{"formula": "pristine (-111) facet of monoclinic-phase ZrO₂", "case": "ordered monolayer of the phosphonic acid C6H2F5O3P (R-PO(OH)2 → RPO3H* + H*, R = pentafluorophenyl, H* on a surface anion)", "xc": "BEEF-vdW on rev-vdW-DF2 geometries", "remark": "this kind of calculation missed its lab check; at one density or more, protons moved, so the layer isn't quite the equation's product", "more stable of the coverages 2.25 and 3.38 by energy per molecule [molecules/nm²]": 2.25}
{"formula": "an extra Co atom in amorphous Ge2As3Se5", "case": "charge 0, mean over cells' lowest sites", "xc": "HSE06 on r²SCAN geometries", "remark": "not checked against measurements; a learned potential made the glass; the guest binds to a flaw of the glass in some cells; the glass settled further in some cells", "incorporation energy relative to an isolated Co atom [eV]": -3.27}
{"formula": "sapphire (Al₂O₃)", "case": "substitutional As on the O site (As_O), charge q = 0, spin moment 1 μB, n_def = 1×10²⁰ cm⁻³, orientationally averaged", "xc": "r²SCAN + T-matrix and Boltzmann transport", "remark": "this method missed its lab check; leaves out scattering by the defect's spin or reorientation", "lattice contribution to thermal conductivity at room temperature including boundary scattering with Lb = 20 nm [W/m·K]": 10.0, "lattice contribution to thermal conductivity at room temperature including boundary scattering with Lb = 100 nm [W/m·K]": 14.9, "lattice contribution to thermal conductivity at room temperature including boundary scattering with Lb = 1000 nm [W/m·K]": 21.2}
{"formula": "the gas-phase dissociative electron attachment e⁻ + Ti(iPr)Cl3 → TiCl3⁻ + iPr", "xc": "CCSD(T)//ωB97X-D3(BJ)", "remark": "not checked against measurements; a large triples correction", "thermodynamic energy threshold E_thr at 0 K [eV]": 0.31}
{"formula": "CdTe (F-43m) with Na replacing 6.25% of the Cd atoms (9.0×10²⁰ cm⁻³)", "case": "periodic dopant array, charge state q = 0, cell fixed to the undoped r2SCAN+rVV10 lattice, no SOC", "xc": "LAK on r²SCAN geometries", "remark": "the same calculation in HSE06 missed its lab check", "calculated ΔEg (undoped host, same hole density, jellium background) [eV]": 0.014, "optical gap widening in a charged cell of the undoped host with as many holes and a uniform negative background [eV]": 0.385, "optical effective mass for the same hole doping modelled by a uniform neutralising background instead of dopants [m0]": 0.649, "unscreened plasma frequency ħω_p (undoped host, same hole density, compensating jellium) [eV]": 1.39}
{"formula": "reaction Al(hfac)I2* → Al(hfac)I* + I* on Al/Cu-terminated η2-CuAl(001) (axes b < c < a)", "case": "hfac: hexafluoroacetylacetonate", "xc": "harmonic transition-state theory on rev-vdW-DF2", "remark": "this method missed its lab check on barriers", "log10 of the forward rate constant in s⁻¹ at 200 °C": 12.0, "log10 of the forward rate constant in s⁻¹ at 300 °C": 12.1, "log10 of the forward rate constant in s⁻¹ at 400 °C": 12.1, "log10 of the reverse rate coefficient in s⁻¹ per surface site at 300 °C, for unit coverages of the reacting species": 4.6, "log10 of the reactive sticking coefficient at 300 °C": 0.0}
{"formula": "gaseous WH2(PH2)Cp", "xc": "r²SCAN-D4//ωB97X-D3(BJ)", "spin-splitting energy E(S = 1) − E(S = 0) [kJ mol⁻¹]": 8.3}
{"formula": "rhombohedral LaAlO₃", "case": "defect pair of a vacancy on the O sublattice and substitutional Mg on the Al site (V_O–Mg_Al), most favourable atomic arrangement for each defect charge", "xc": "DFT-r2SCAN", "remark": "rough, as the host's stress is far from linear; not checked against measurements", "dε(0/-1)/dP, referenced to the VBM [meV/GPa]": 2, "pressure coefficient of the energy separation from the (0/-1) level up to the CBM [meV/GPa]": -8}
{"formula": "V_O–F complex near the a-SiO₂/a-InGaZnO₄ interface", "case": "0.1 Å into the a-SiO₂ from interface 2", "xc": "TASK", "remark": "one site in one model; shallow levels aren't counted", "q(EF = E_VBM), a-InGaZnO₄ [e]": 1, "equilibrium charge state at EF = EC in a-InGaZnO₄ [e]": -1}
{"formula": "protonolysis reaction ReF₆ + CH₃CH(CH₃)OH → Re(CH₃CH(CH₃)O)F₅ + HF in the gas phase", "xc": "transition-state theory with Eckart tunneling on PBE0-D3(BJ)//ωB97X-D3(BJ)", "remark": "the same calculation in ωB97M-V missed its lab check on rates; strong spin-orbit coupling is left out", "common logarithm of the high-pressure limiting rate coefficient in cm³ molecule⁻¹ s⁻¹ at 100 °C": -20.0, "common logarithm of the high-pressure limiting rate coefficient in cm³ molecule⁻¹ s⁻¹ at 200 °C": -19.1, "common logarithm of the high-pressure limiting rate coefficient in cm³ molecule⁻¹ s⁻¹ at 300 °C": -18.4, "common logarithm of the high-pressure limiting rate coefficient in cm³ molecule⁻¹ s⁻¹ at 400 °C": -18.0}
{"formula": "Al(CH₃)₂ adsorbed on an aluminum-terminated Al₃Ti(110) slab precovered with 10.0 chlorine atoms per nm²", "case": "A = 1.4 nm²", "xc": "r²SCAN+rVV10//rev-vdW-DF2", "remark": "the same calculation in rev-vdW-DF2 missed its lab check on clean surfaces; the surface itself rearranges; the layer rearranges into a lower form than its reference; an adsorbed state may be short-lived; may include a further rebuilding of the surface", "E_f [reference phases: Al(s), CH₄(g), H₂(g)] [eV]": 0.45}
{"formula": "amorphous Ga-Zn-O (Ga:Zn = 2:1) containing one interstitial O₂ molecule", "case": "at a void-edge site hosting molecular O₂ (S = 1) at q = 0, neither O coordinated to a metal", "xc": "DFT-r2SCAN", "remark": "a learned potential made the glass; not checked against measurements, and a related check on crystals missed; one site in one model", "(0/2-) defect level below the bottom of the conduction band [eV]": 0.82, "(-/2-) defect level below the bottom of the conduction band [eV]": 1.04}
{"formula": "Co at the Pd site of monolayer PdS₂ in the pentagonal phase (free-standing)", "xc": "r²SCAN+rVV10", "remark": "a lower bound, as the guest's own compounds aren't counted; not checked against measurements", "E^f[D^0] at the S-rich limit, with hcp Co as the Co reservoir [eV]": -0.33, "E^f[D^0] at the Pd-rich limit, with hcp Co as the Co reservoir [eV]": 0.32}
{"formula": "hydroxylated monoclinic-phase HfO₂(-111) at 2.3 terminal plus 2.3 bridging OH per nm²", "case": "reaction O-H* + PCl3 → O-PCl2* + HCl (first ligand exchange), simulation cell of area 1.31 nm²", "xc": "HSE06-D3(BJ)//r²SCAN+rVV10", "remark": "not checked against measurements", "ΔE_ads of the pre-reaction complex (negative when bound) [eV]": -1.00, "ΔE from infinitely separated reactants to infinitely separated products [eV]": -1.42}
{"formula": "Sb adatom at a close-packed Rh(100) step", "xc": "RPBE", "step attachment energy at the ascending step edge, relative to the terrace (negative if bound to the step) [eV]": -0.131}
{"formula": "bare Al(111)", "case": "ordered monolayer of the thiol C12H23F3S (R-SH → RS* + ½ H2, R = 12,12,12-trifluorododecyl), 4.15 molecules per nm², 2 per cell", "xc": "optB88-vdW on rev-vdW-DF2 geometries", "remark": "this kind of calculation missed its lab check; such changes were mostly too negative; noisy by about 0.05 eV; a thicker slab binds a little more weakly", "ΔWF upon coating [eV]": 0.95}
{"formula": "silver at the coincidence-site-lattice interface between ruthenium (0001) and titanium (0001)", "case": "solute coverage 1 atom per 1.01 nm², 16:13 coincidence cell, 13.9° rotation, Ti strained 2.2% and 2.2%", "xc": "RPBE", "remark": "the same calculation in r2SCAN missed its lab check; an idealized interface, with no sites tried inside the Ti; a lower structure may exist; the conductor would break within itself first", "Rice-Wang change in work of separation per solute atom, solute on the Ru fracture surface (negative if embrittling) [eV]": -1.36}
{"formula": "Si₃Ge:Mn (P-4m2, [Mn] = 7.5×10²⁰ cm⁻³, 6.25% of Ge sites)", "case": "atomically ordered alloy, neutral dopants on a regular lattice, r2SCAN cell of the dopant-free crystal, SOC off", "xc": "TASK on r²SCAN geometries", "remark": "not checked against measurements; its carriers are neither clearly free nor bound", "shift upon doping of the lowest component of the split minority-spin CBM [eV]": 0.013, "weight of the conduction band minimum (CBM) state in its lowest split level, minority spin [%]": 73, "shift due to doping of the second-lowest minority-spin level arising from the splitting of the conduction band minimum (CBM) [eV]": 0.372, "spectral weight of the second-lowest CBM-derived level (minority spin) [%]": 18}
{"formula": "clean β-Ga₂O₃(010) surface", "case": "reaction GaCl3* + TMEDA(g) → GaCl3(TMEDA)* (TMEDA = tetramethylethylenediamine) at a top Ga atom (originally bonded to 3 O), cell area 1.37 nm²", "xc": "rev-vdW-DF2//r²SCAN+rVV10", "remark": "not checked against measurements; a state may be metastable; the surface is metastable, as it has a lower form", "ΔE_uptake of the ligand [eV]": -1.34}
{"formula": "4H-SiC", "case": "substitutional Au on the Si site (Au_Si), 4H polytype, charge -2, spin 1/2, on the hexagonal site of Si, about Cs symmetry, nucleus: Au with 4 C at 2.14 to 2.17 Å, part of the defect and with the most spin", "xc": "r²SCAN on HSE06 geometries", "Voronoi spin population of the atom [electrons]": 0.239}
{"formula": "SiHCl₃(ads) → SiHCl₂(ads) + Cl(ads) on Mo₃Si(110) (Si termination, Br precoverage 7.4 nm⁻²)", "case": "A = 1.35 nm²", "xc": "r²SCAN+rVV10//rev-vdW-DF2", "remark": "the same calculation in rev-vdW-DF2 missed its lab check on clean surfaces' barriers; an adsorbed state may be short-lived; the barrier may be too high, as the path starts above the reactants' lowest state; the layer rearranges into a higher form than its reference, and a lower one may exist; a lower path may have been missed", "reverse barrier height, Eb,rev, from products at infinite separation on the surface [eV]": 0.65}
{"formula": "Cl-Si(100) surface (2×1, 1 Cl on each dimer atom)", "case": "etch step (*Si)2(*SiCl)Si• + Cl2(g) → (*Si)2(*SiCl)SiCl + Cl(g) (the dangling bond taking Cl from Cl2), in-plane cell area of 1.18 nm²", "xc": "RPBE//r²SCAN+rVV10", "remark": "not checked against measurements; without the halogen atom's spin-orbit coupling", "ΔE_ads prior to reaction (< 0 when bound) [eV]": 0.21, "relative energy of the separated products (separated reactants = 0) [eV]": -1.17}
{"formula": "GaP (F-43m) with Te on 1.56% of the P sites (3.9×10²⁰ cm⁻³)", "case": "periodic array of neutral dopants, at the undoped r2SCAN lattice, no spin-orbit coupling", "xc": "DFT-r2SCAN", "remark": "not checked against measurements", "dopant scattering strength for electrons 0.03 eV from the band edge at scattering vector 1.15 Å⁻¹, as rms matrix element times cell volume [eV Å³]": 120}
{"formula": "AuAl₂", "sg": "Fm-3m", "case": "lithium impurity atoms dissolved, element-rich limits at μi = μi(pure element) or where a vacancy formation energy reaches zero, other compounds neglected", "xc": "RPBE on r²SCAN geometries", "remark": "the same calculation in r2SCAN missed its lab check", "Q (V_Al mechanism, equilibrium, Au-rich, from the most stable site) [eV]": 1.72, "Al-rich equilibrium activation enthalpy of diffusion via V_Al, with its most stable site as the zero of energy [eV]": 2.35}
{"formula": "non-crystalline In-Zn oxide of metal composition In:Zn = 1:3", "case": "In atom (bonded to 5 O; 3.39 Å from the defect) at interstitial H (charge -1; as a hydroxyl; nearest metals In at 2.4 Å, In at 2.5 Å, Zn at 2.6 Å, Zn at 2.8 Å and In at 3.0 Å)", "xc": "DFT-r2SCAN", "remark": "such values missed their lab check, which had only other elements; a learned potential made the glass; it may ionize in a larger cell; metals trap two of the electrons, and in HSE06 such forms are almost never as stable as charge +1", "QCC C_Q for In-115 [MHz]": 177, "electric-field-gradient (EFG) asymmetry η": 0.10}
{"formula": "α-cristobalite SiO₂(101) surface with 4.9 single silanol groups per nm²", "case": "band of the antisymmetric Si-O stretch of O bonded to two Si (one mode per cell) at the reacting site after the step O-H* + SiH3(NiPr2) → O-SiH3* + HNiPr2, simulation cell of 1.6 nm²", "xc": "r²SCAN+rVV10", "remark": "not checked against measurements; the product may have lower forms", "infrared intensity I⊥ (per cell, field perpendicular to the surface plane) [km/mol]": 240}
{"formula": "Si₀.₅Ge₀.₅(100)(2×1) with two F per dimer (one on each atom)", "case": "etch step F2(g) → F (on a further Ge and a further Ge) + F (on the site's neighbour Ge), with the surface's Ge-Ge parted (the first reaction of F2 near the Si-Ge back bond of (*Ge)(*GeF)(*Si)SiF), near the site: one Ge that starts bonded to Si at 2.39, Ge at 2.44, Ge at 2.44 and Ge at 2.45 Å, 1.22 nm² cell", "xc": "r²SCAN+rVV10", "remark": "this method missed its lab check on barriers; another bond may react more easily; one random arrangement of the alloy", "E_act (adsorbed reactants → TS) [eV]": 0.05, "transition-state energy relative to the separated reactants [eV]": -0.24, "energy barrier for the reverse reaction [eV]": 4.51, "overall barrier height (largest energy of any state relative to any preceding state) [eV]": 0.05}
{"formula": "reaction W((CH3)3CN)2(N(CH3)2)2(g) + 2 Zn(C2H5)2(g) → W(s) + 2 Zn(g) + 2 CH3C(CH2)CH3(g) + 4 C2H4(g) + 4 HCN(g) + 7 H2(g)", "xc": "RPBE//rev-vdW-DF2", "remark": "this method missed its lab check, putting depositions too far uphill", "electronic energy of reaction [eV]": 11.17, "thermodynamic driving force as ΔG of reaction at 200 °C, each gas at 1 bar [eV]": -1.33, "thermodynamic driving force as ΔG of reaction at 300 °C, each gas at 1 bar [eV]": -3.50, "thermodynamic driving force as ΔG of reaction at 400 °C, each gas at 1 bar [eV]": -5.68}
{"formula": "Nb(110) surface carrying 6.5 adsorbed fluorine atoms per nm², with no termination before adsorption", "case": "cell area 0.92 nm²", "xc": "r²SCAN+rVV10", "mean net atomic charge (Bader) before modification, surface Nb that gains 1 added F neighbors [e]": -0.10, "mean atoms-in-molecules (AIM) Bader charge after the modification for surface Nb having 1 added F in its coordination shell [e]": 0.20, "pre-modification average Nb–Nb back-bond distance (bonds that remain unbroken) at surface Nb sites that bind 1 added F [Å]": 2.827, "avg. Nb-Nb back bond length, modified surface, intact bonds, surface Nb with 1 added F [Å]": 2.835}
{"formula": "Ir atom dissolved interstitially in amorphous ZrO₂", "case": "q = +2, average of the lowest-energy sites of the cells", "xc": "DFT-r2SCAN", "remark": "a learned potential made the glass", "Bader partial charge of iridium [e]": 0.92, "net magnetic moment (spin) [Bohr magnetons]": 1}
{"formula": "hexagonal GaN", "case": "defect pair of F at an interstitial site and substitutional Zn on the Ga site (Fᵢ–Zn_Ga), charge 0, C1 symmetry, local vibrational mode: the 2nd highest of 2, mainly a stretch of Zn-F, in a phonon gap", "xc": "DFT-r2SCAN", "remark": "its lab check passed, but had no case like this; the structure may be metastable in r2SCAN", "harmonic frequency ω [cm^-1]": 399, "harmonic vibrational frequency (72-site supercell, single k-point) [cm^-1]": 402}
{"formula": "Co atom dissolved interstitially in amorphous Na₂Si₂O₅", "case": "mean over the most stable site of each cell", "xc": "DFT-r2SCAN", "remark": "not checked against measurements; a learned potential made the glass; inside a band", "(3+/2+) defect level above the top of the valence band [eV]": -0.58}